DFT results

Task: estimate the r²SCAN ΔSCF on r²SCAN+rVV10 geometries result for a surface Mo atom (bonded to H and 10 Mo, and to B of the adsorbate; 0.1 Å above the adsorbate-free surface's top heavy atom; one of 2 alike) beside the adsorbed product of the step B2H6 → H* + B2H5* (B2H6 dissociates at its B-H bond) on bare Mo(110) (coverage 0.89 per nm²) (remark: its lab check passed, but had no case like this; the product may have lower forms).
Answer: Mo 3d5/2 core-level binding energy (CLBE, Fermi-level reference, aligned to one measured peak) 227.75 eV, Mo 3d5/2 core-level shift with respect to the substrate line -0.15 eV, Mo 3d5/2 XPS shift due to initial-state effects, measured from the substrate's own peak -0.06 eV and core-hole screening contribution to the Mo 3d5/2 BE shift relative to the substrate signal -0.09 eV